Within HISS, a Ge dangling bond (backed by two Ge and one O) near the interface of Al2O3 on Ge(001) (0.3 Å into the Ge from interface 2, the lower (001) face of Ge against Al2O3, total charge 0, reaction: Ge-H + HF → Ge-F + H2) (remark: one path at one site in one model; the reactants have a lower arrangement; the products have a lower arrangement; not checked against measurements) is found to have a reaction energy (final less initial state) of 0.80 eV.
a regular Hf–O bond near the HfO₂/Ge(001) interface (1.8 Å into the amorphous HfO2 from interface 1, the upper (001) face of Ge against HfO2, total charge 0, reaction: among the atoms of Hf-O + H2O, a step that breaks Ge-Ge, O-Hf, O-Hf, Hf-O and O-H and forms Ge-O, Hf-O, Hf-O and O-H) was studied in r2SCAN+rVV10 (remark: one path at one site in one model; an end point may not be fully relaxed; the path dips below its start; not checked against measurements), where its reaction energy (final less initial state) equals -0.86 eV.
a threefold As with two Ga and one As neighbour, carrying a dangling bond, near the interface of Al₂O₃ on As-terminated GaAs(001) (1.6 Å into the GaAs from interface 2, the lower As-terminated (001) face of GaAs against Al2O3, total charge 0, reaction: As-H + H′2 → As-H′ + HH′) was studied in RPBE (remark: one path at one site in one model; an end point may not be fully relaxed; the path dips below its end; not checked against measurements), where its reaction energy (final less initial state) equals 0.00 eV.
a normally bonded Si-N pair near the polar-face 4H-SiC/nitrided SiO₂ interface (0.3 Å into the amorphous SiO2 from interface 1, the Si face, (0001), of 4H-SiC against nitrided SiO2, total charge 0, reaction: among the atoms of Si-N + HCl, a step that breaks Si-C and Cl-H and forms Si-Cl, Si-C and N-H) was studied in HISS (remark: one path at one site in one model; the reactants have a lower arrangement; not checked against measurements), where its reaction energy (final less initial state) equals -1.46 eV.